Calculated properties

Cu(111)/SnSe(010) [Cmcm] junction by r²SCAN+rVV10 (remark: this method failed a lab check: work of separation) => ideal work of separation (W<sub>sep</sub>) 1.13 J/m^2
trigonal Pr<sub>2</sub>O<sub>3</sub>(0001)/cubic ZnS(111)B junction, coincidence cell 2 by r²SCAN+rVV10 => ideal work of separation (W<sub>sep</sub>) 0.989 J/m^2, d<sub>min</sub> (film–substrate) 1.87 Å, interface dipole Δ -0.0534 eV